DFT results

* rhombohedral CsBiTe2 [R-3m, rhombohedral]: PBEsol (remark: doubtful) low-frequency dielectric constant 28.2
* hexagonal N [P6_3/mmc, hexagonal], under 1 GPa: HSE06+D3 lattice parameter along the a axis 3.461 angstrom, density 1.254 g/cm3, average nearest-neighbor distance 1.102 angstrom; vs experiment: N2 (β, P63/mmc) at ambient pressure: a = 4.03, c = 6.57 Å; N2 (β, hcp, P63/mmc) at ambient pressure: density = 0.995 g/cm³ (39 K, X-ray diffraction)
* HfTiTe4 [P2/m], at 1.5 GPa: BEEF-vdW volume 28.6 Å³/atom
* rhombohedral FeRu2In [R-3m, rhombohedral]: r²SCAN S-wave velocity of the polycrystalline material 2.836 km s⁻¹, elastic Debye temperature θD 385.1 K